compound & space group & system & method & electron band mass [m₀] \\
\hline
Al$_2$SeS & No. 187 & - & PBE+D4 & 0.74 \\
HgZn4S3Se2 & R3m & - & GGA-PBE & 0.10 \\
Sn$_2$GeSi$_3$N$_8$ & No. 6 & - & LDA & 0.35 \\
Sc$_2$InGaO$_6$ & No. 164 & biaxial ε$_∥$ = -1.6%, (0001) plane & rev-vdW-DF2 & 0.30 \\